DFT results

When MoCl5 adsorbed on a full inhibitor layer of trimethoxy(propyl)silane (bound by Si(nPr)(OMe)3 + H* → SiC5H13O2* + CH4O; 1.8 per nm²), less one molecule per cell, on TiN(111), with a full layer of O in the places of the next N, and H on one O in three (1.62 nm² cell) is calculated with transition-state theory on rev-vdW-DF2//r²SCAN+rVV10 (remark: not checked against measurements; each molecule is taken to wait as the bound ion; the adsorbed precursor is ionized, so this holds only at about one per cell; with estimated vibrations), the Arrhenius activation energy of molecular desorption (400 °C) is 1.78 eV, the log10 of the rate constant of molecular desorption in s⁻¹ (250 °C) is -0.3, the log10 of the rate constant of molecular desorption in s⁻¹ (400 °C) is 3.5 and the log10 of the rate constant of molecular desorption in s⁻¹ (550 °C) is 5.9. When the CH3NCH/Rh(111) adsorption system is calculated with r²SCAN+rVV10//rev-vdW-DF2 (remark: the same calculation in rev-vdW-DF2 missed its lab check; the slab's lower magnetic state isn't used), the formation energy (against CH4(g), NH3(g) and H2(g)) is 1.73 eV. We ran DD-RSH-CAM on Co_{i} in wurtzite BeO (remark: a lower state may be missing; the guest may have taken a host atom's site; this method missed its lab check on levels) and found that its zero phonon line (hole capture at charge +1) is 5.88 eV, its relaxation energy (hole capture at charge +1) is 1.64 eV, its emission peak if radiative (hole capture at charge +1) is 4.24 eV and its emission width at 300 K (hole capture at charge +1) is 1.02 eV. We ran rev-vdW-DF2//r²SCAN+rVV10 on the reaction Hf(NEtMe)4 → C12H31HfN4* + H* (by C-H scission; Hf(NEtMe)4 = tetrakis(ethylmethylamido)hafnium) at a full inhibitor layer of butanethiol (bound by BuSH → C4H9* + S* + ½ H2; 2.7 per nm²) on bare W(110) (1.48 nm² cell) (remark: not checked against measurements; its electronic state is in doubt; the inhibitors move aside, over an unknown barrier) and found that its activation barrier (from the adsorbed state) is 1.16 eV. When Zr substituting for Ta in amorphous TaN (site average) is calculated with RPBE on r²SCAN geometries (remark: not checked against measurements; a learned potential made the glass; sites were chosen for an easy hop of the host's atom), the binding energy to a neighbouring Ta vacancy (positive if they attract) is 0.13 eV and the activation energy of the vacancy hop relative to Ta's own (barrier difference less binding) is -0.50 eV. When Au_{i} in alpha-Al2O3 (R-3c, #167) (total magnetic moment 0 μB for q = +5 and 1 μB for q = +4) is calculated with r²SCAN (remark: the same atoms are lower as another defect; one charge is never the lowest (negative U); an unsure charge correction; one charge would lose its carrier to a band; such energies were too low in their lab check), the vertical emission energy if radiative (electron capture at charge +5) is 6.27 eV and the vertical photoionization energy (hole release from charge +5) is 0.88 eV. When an O atom (bonded to 3 In and 1 Ga; 2.99 Å from the defect) at interstitial H (charge +1; as a hydroxyl; nearest metals Ga at 2.3 Å, Ga at 2.5 Å, Ga at 2.5 Å, In at 2.6 Å and Zn at 3.0 Å) in amorphous In-Ga-Zn oxide (In:Ga:Zn = 2:2:1) is calculated with HSE06 on r²SCAN geometries (remark: such values missed their lab check; a learned potential made the glass), the quadrupole coupling C_Q of ¹⁷O is -3.75 MHz. When an In atom (bonded to 5 O at 2.05 to 2.40 Å) in glassy In2O3 (no defects, quench #2) is calculated with r²SCAN (remark: such values missed their lab check, which had only other elements; a learned potential made the glass; the sign means little, as η is near 1), the quadrupole coupling C_Q of ¹¹⁵In is -220 MHz and the field-gradient asymmetry η is 0.91. When a Zn atom (bonded to 4 O; 3.28 Å from the defect) at an O vacancy (charge 0; the missing O was bonded to 3 In and 1 Ga; nearest metals In at 1.7 Å, Ga at 1.8 Å, In at 2.4 Å, In at 2.6 Å and Zn at 3.3 Å) in amorphous InGaZnO4 of low density (5.53 g/cm³) is calculated with r²SCAN (remark: not checked against measurements; a learned potential made the glass; with the core hole its sign may differ), the initial-state Zn 1s binding-energy shift (relative to its element's mean in the defect-free film) is -0.07 eV and the initial-state Zn 1s binding-energy shift (relative to the same atom without the defect) is -0.02 eV. When electron-impact dissociative attachment of SiOCl gas forming SiO and Cl⁻ is calculated with CCSD(T)//ωB97X-D3(BJ) (remark: not checked against measurements), the thermochemical threshold energy at 0 K is -1.76 eV. We ran harmonic transition-state theory on RPBE//rev-vdW-DF2 on Mo(HN(CH3)2)(NH2)* → Mo(NH2)* + HN(CH3)2* on the Mo/N-terminated β-Mo2N(001) surface and found that its log10 of the forward rate constant in s⁻¹ (200 °C) is 2.4, its log10 of the forward rate constant in s⁻¹ (300 °C) is 4.3, its log10 of the forward rate constant in s⁻¹ (400 °C) is 5.5 and its log10 of the backward rate constant in s⁻¹ (300 °C, per site at unit coverages) is 8.3. When a nearest-neighbor Au_{Si}–N_{Si} pair in Si (charge 0, spin 1, about C3v symmetry, nucleus: Si with 3 Si at 2.34 Å and 1 Au at 2.41 Å, 2.41 Å from the atom with the most spin, mean of 3 alike) is calculated with DD-PBE0 on HSE06 geometries (remark: the ground state is unsure), the net spin on the atom (in its Voronoi cell) is 0.242 electrons. When β-Ga2O3 (C2/m) with Zr on 1.67% of the Ga sites (6.3×10²⁰ cm⁻³) (periodic array of neutral dopants, site beside 6 O, at the undoped r2SCAN lattice, no spin-orbit coupling) is calculated with r²SCAN (remark: not checked against measurements), the mean energy of the Zr d level in the conduction band (above the valence band edge) is 5.08 eV, the bottom of the Zr d level in the conduction band (above the valence band edge) is 4.80 eV, the top of the Zr d level in the conduction band (above the valence band edge) is 5.40 eV, the filling of the Zr d level in the conduction band is 0.0 % and the share on Zr of the Zr d level in the conduction band is 66 %. We ran PBE0-D3(BJ)//ωB97X-D3(BJ) on the gas-phase dissociative electron attachment e⁻ + VOF2 → VOF⁻ + F (remark: not checked against measurements) and found that its thermochemical threshold energy at 0 K is 3.80 eV. When gaseous Sb(NMe2)3 (name: tris(dimethylamido)antimony) is calculated with r²SCAN-D4//ωB97X-D3(BJ) (remark: not checked against measurements), the vertical ionization energy is 6.97 eV and the adiabatic ionization energy is 6.82 eV. When host-network oxygen near the interface of a-In3GaZn2O8 covered by a-Al2O3 (2.3 Å into the amorphous In3GaZn2O8 from interface 1, total charge +1, reaction: O-H → H on another O, sought towards the channel's middle) is calculated with HISS + transition-state theory with a kT/h prefactor (remark: one path at one site in one model; an end point may not be fully relaxed; not checked against measurements), the log10 of the zero-point-corrected reverse rate per second (at 125 °C) is 1.7 and the log10 of the zero-point-corrected reverse rate per second (at 400 °C) is 6.5. When the gas-phase reaction ZrCl3(NiPr2) → ZrHCl3 + iPrN=CMe2 is calculated with transition-state theory on PBE0-D3(BJ) (remark: not checked against measurements; the saddle lies below the separated products), the log10 of the high-pressure rate constant in s⁻¹ (200 °C) is -5.8, the log10 of the high-pressure rate constant in s⁻¹ (300 °C) is -2.4 and the log10 of the high-pressure rate constant in s⁻¹ (400 °C) is 0.0. We ran scalar-relativistic Hartree-Fock on an isolated Na⁰–Os⁰ atom pair (lowest-energy electronic solution found, head-on encounter, energy as ECM) (remark: not checked against measurements) and found that its distance of closest approach (at 300 eV) is 0.752 Å, its distance of closest approach (at 1000 eV) is 0.533 Å and its distance of closest approach (at 3000 eV) is 0.3663 Å. We ran ωB97M-V//ωB97X-D3(BJ) on the reaction WOBr3(g) → WBr3(g) + O(g) (remark: not checked against measurements) and found that its bond dissociation energy at 0 K is 6.90 eV. We ran binary-encounter-Bethe (BEB) theory on Hartree-Fock orbitals with an ωB97M-V threshold on gaseous Ge(CF3) (name: (trifluoromethyl)germanium) (remark: not checked against measurements) and found that its total electron-impact ionization cross section at 70 eV is 7.29 Å², its total electron-impact ionization cross section at 100 eV is 7.44 Å², its total electron-impact ionization cross section at 200 eV is 6.40 Å², its total electron-impact ionization cross section at 500 eV is 4.06 Å² and its total electron-impact ionization cross section at 1000 eV is 2.55 Å². When Pca2₁ ZrO2 with 6.25% Er on cation sites, compensated by vacancies on 1.56% of O sites (stress-free, one SQS (Zr30Er2O63), homogeneous switching, polar layers become spacers and spacers become polar) is calculated with HSE06 on r²SCAN+rVV10 geometries (remark: not checked against measurements), the switching barrier is 32.7 meV per formula unit. When Ga-site-doped GaAs (F-43m) with 6.9×10²⁰ Sn atoms per cm³ (3.12% of that sublattice) (periodic charge-neutral doping, pristine r2SCAN lattice constants, SOC not included) is calculated with TASK on r²SCAN geometries (remark: not checked against measurements), the shift of the valence band edge on doping (aligned at the host's cores) is -0.037 eV, the spectral weight kept by the valence band edge is 100 %, the share of the valence band edge on Sn is 0.8 %, the shift of the conduction band edge on doping (aligned at the host's cores) is -0.120 eV, the spectral weight kept by the conduction band edge is 81 % and the share of the conduction band edge on Sn is 7.4 %. We ran transition-state theory on rev-vdW-DF2//r²SCAN+rVV10 on WF6 adsorbed on OH-terminated amorphous HfO2 (6.7 OH nm⁻²) (10 Pa gas pressure, 1.19 nm² cell) (remark: not checked against measurements; includes a rearrangement of the surface; one patch of a glass that a learned potential made) and found that its log10 of the equilibrium fractional coverage by the intact molecule, ignoring reactions (250 °C) is 0.0. When a shorted parallel-plate capacitor made of (0001)-oriented WZ ZnO and (111)-oriented, nitrogen-terminated NbN electrodes (single-domain film of 8 cation layers, sharp interfaces, rocksalt NbN electrodes strained to the film lattice) is calculated with r²SCAN+rVV10 (remark: not checked against measurements), the lower principal strain of the electrode to fit the film (positive if tensile) is 3.7 % and the higher principal strain of the electrode to fit the film (positive if tensile) is 3.7 %. When the O atom (of those within 4 Å) whose 1s level changes most at an O vacancy holding two H (charge 0) in amorphous In-Zn oxide (In:Zn = 1:1) is calculated with HSE06 on r²SCAN geometries (remark: such values missed their lab check; a learned potential made the glass; some sites include a lasting rearrangement of the glass), the size of the quadrupole coupling C_Q of ¹⁷O (mean over 4 sites) is 2.66 MHz, the size of the quadrupole coupling C_Q of ¹⁷O (lowest of 4 sites) is 1.91 MHz, the size of the quadrupole coupling C_Q of ¹⁷O (highest of 4 sites) is 4.06 MHz and the scatter (1σ) of the size of the quadrupole coupling C_Q of ¹⁷O (over 4 sites) is 0.97 MHz. We ran rev-vdW-DF2//r²SCAN+rVV10 on the reaction HfCl4 → HfCl3* + Cl* at a full inhibitor layer of pyridine (bound by pyridine → C5H4N* + ½ H2; 4.6 per nm²) on bare Mo(110) slab (cell footprint 1.54 nm²) (remark: not checked against measurements; other bonds change too) and found that its reaction energy (from the separated reactants to the adsorbed products) is -0.31 eV. When (1-ethyl-1,4-cyclohexadiene)(ethylbenzene)ruthenium adsorbed on a full inhibitor layer of trimethoxy(propyl)silane (bound by Si(nPr)(OMe)3 + H* → SiC5H13O2* + CH4O; 2.8 per nm²), less one molecule per cell, on OH-terminated amorphous SiO2 (4.1 OH nm⁻²) (cell footprint 1.45 nm²) is calculated with rev-vdW-DF2//r²SCAN+rVV10 (remark: not checked against measurements; one patch of a glass that a learned potential made; the slab has a lower form), the molecular adsorption energy (negative if bound) is -0.90 eV. When the gas-phase electron-impact dissociative ionization GeH2(NH3) + e⁻ → GeH2⁺ (weakly bound complex) + NH3 + 2e⁻ is calculated with ωB97M-V//ωB97X-D3(BJ) (remark: not checked against measurements), the thermochemical threshold energy at 0 K is 9.62 eV. When an isolated B⁰–I⁰ atom pair (lowest electronic state located, positive if the negative end points away from I) is calculated with scalar-relativistic r²SCAN, the dipole moment (0.5 Å apart) is 3.26 D, the dipole moment (0.6 Å apart) is 1.83 D, the dipole moment (0.7 Å apart) is -2.33 D, the dipole moment (0.8 Å apart) is -1.76 D, the dipole moment (0.9 Å apart) is 0.14 D and the dipole moment (1 Å apart) is 0.55 D. We ran ωB97M-V//PBE0-D3(BJ) on the gas-phase reaction TeCl(NEt2) → TeCl + NEt2 (remark: not checked against measurements; spin-orbit coupling is treated only roughly) and found that its bond dissociation enthalpy at 298 K is 185.3 kJ/mol, its Gibbs energy of reaction at 298 K and 1 bar is 135 kJ/mol, its Gibbs energy of reaction at 500 K and 1 bar is 101 kJ/mol and its Gibbs energy of reaction at 700 K and 1 bar is 66 kJ/mol. We ran r²SCAN-D4//rev-vdW-DF2 on solid Ta(C2H6NO)2(NMe2)3 (C2H6NO has SMILES CN(C)[O-]) (molecular crystal, sp. gr. P21/c, Z(primitive) = 4) (remark: the same calculation in rev-vdW-DF2 missed its lab check on differences between like compounds) and found that its static sublimation energy (no vibrations) is 96.0 kJ/mol, its sublimation enthalpy at 298 K (estimated as the static energy minus 2RT) is 91.0 kJ/mol and its D4 dispersion part of the static sublimation energy is 58.6 kJ/mol. We ran RPBE + defect scattering theory on N_{i} in Al3Zr (I4/mmm, #139) (Strukturbericht D0_23) (remark: not checked against measurements; another form has nearly the same energy) and found that its residual resistivity in the dilute limit (averaged over directions) is 22.5 μΩ cm per at.%.